Computed values

At the DFT (r2SCAN) level, Ga-site B at a perfect (undissociated) screw dislocation in GaAs in F4̄3m, No. 216 (Burgers vector 1/2⟨110⟩, line along ⟨110⟩, core structure: glide set, reconstructed with a double period, one defect per 16.0 Å of line) shows a distance between B and its closest neighboring atom at the core, charge 0 of 2.12 Å, a Löwdin Q(B), core site, charge state 0 of -0.38 e, a distance r from the core center, most stable site, charge state 0 of 4.5 Å and a percentage excess in Voronoi volume, in the pristine core, at its preferred site in charge state 0 of -3.1 %.
According to r2SCAN+rVV10, a wurtzite-phase Al₀.₆₇Sc₀.₃₃N(0001) layer between two platinum (111) contacts held at the same potential (8 cation planes thick, ordered alloy with zigzag chains of the rarer cation, fcc Pt strained to fit the film, abrupt single-domain model, polarized from bottom to top, with one added N atom in the bottom electrode, one per 55 Å², neutral cell, planes counted from the interface that the polarization points away from) (remark: not checked against measurements) has a DOS at the Fermi level in cation layer 1 of 0.019 per eV per cation, a DOS at the Fermi level in cation layer 2 of 0.0028 per eV per cation, a DOS at the Fermi level in cation layer 3 of 0.00033 per eV per cation, a DOS at the Fermi level in cation layer 4 of 9.2e-05 per eV per cation, a DOS at the Fermi level in cation layer 5 of 0.00033 per eV per cation and a DOS at the Fermi level in cation layer 6 of 0.00082 per eV per cation.
According to DFT (r2SCAN), a Zn atom (bonded to 4 O; 3.89 Å from the defect) at an O vacancy holding one H (charge -1; as H on metal; the missing O was bonded to 4 Zn; nearest metals Zn at 1.7 Å, Zn at 1.8 Å, Zn at 2.3 Å, Zn at 3.2 Å and Zn at 3.4 Å) in amorphous In-Zn-O with In:Zn = 1:2 (remark: not checked against measurements; a learned potential made the glass; it may ionize in a larger cell; metals trap two of the electrons, and in HSE06 such forms are almost never as stable as charge +1; includes a lasting rearrangement of the glass; without the cell's charged background, about 0.2 eV higher per unit of positive charge; with the core hole its sign may differ) has an initial-state Zn 1s binding energy relative to the average for zinc in the defect-free film of 0.11 eV and an initial-state chemical shift of the Zn 1s XPS binding energy from the same atom's defect-free value of 0.15 eV.
According to r2SCAN+rVV10 on r2SCAN geometries, one extra Ni atom in 7% F fluorosilicate glass (SiOF) (charge state +1, E_F at midgap, averaged over the lowest-energy site of each cell) (remark: not checked against measurements; the glass is a bond-switching model) has a heat of solution relative to bulk Ni of 2.50 eV and an E_sol vs. isolated Ni atom of -2.35 eV.
According to LDA on r2SCAN+rVV10 geometries, a freestanding ZrO₂ membrane with (1̄11) faces and 6 cation layers, derived from the monoclinic P21/c polymorph (bare, 1 Nb_Zr + 1 N_O per 44 Å² cell, dopants in the second cation layer) (remark: the same calculation in r2SCAN+rVV10 missed its lab check) has a segregation energy relative to the film centre, negative if favourable of -0.169 eV per Nb.
According to DFT (r2SCAN), an O atom (bonded to 3 Ga; 3.43 Å from the defect) at an O vacancy (charge 0; the missing O was bonded to 2 Ga and 1 Zn; nearest metals Ga at 1.4 Å, Zn at 1.7 Å, Ga at 1.8 Å, Zn at 3.3 Å and Ga at 3.5 Å) in amorphous Ga-Zn-O with Ga:Zn = 2:1 (remark: such values missed their lab check; a learned potential made the glass) has a ¹⁷O quadrupolar coupling constant C_Q of 5.77 MHz and an asymmetry parameter η of the electric field gradient tensor of 0.39.
At the r2SCAN+rVV10 level, the reaction O-AlMe2* + iPrOH → O-AlMe(OiPr)* + CH4 (co-reactant's ligand exchange; following O-H* + AlMe3 → O-AlMe2* + CH4; the grafted Al is bonded to one O and one OH of the surface) on (101) surface of α-cristobalite SiO₂ with 4.9 Q³ silanols per nm² (cell area 1.63 nm²) shows a ZPE contribution to E_a (from the adsorbed state) of -0.13 eV, a ΔZPE (separated reactants → transition state) of -0.14 eV, a zero-point correction to the adsorption energy of the unreacted molecule of -0.01 eV and a ZPE correction to the reaction energy from separated reactants to separated products of -0.06 eV.
According to a mean-field microkinetic model on rev-vdW-DF2 (worse than guessing on published processes), three-reactant thermal ALD of ruthenium on the Ru(0001) facet, with a Ru(PF₃)₅ dose, then an O₂ dose, then a NH₃ dose (doses: 10 Pa for 2 s then 100 Pa for 10 s then 100 Pa for 10 s, with 5 s purges) (remark: this model missed its lab check; no growth of Ru, with solid RuO2 favoured; that may be false, as this functional puts deposition too far uphill) has a net Ru growth per cycle at 300 °C of 0.019 atoms/nm² and a net Ru growth per cycle at 400 °C of 0.044 atoms/nm².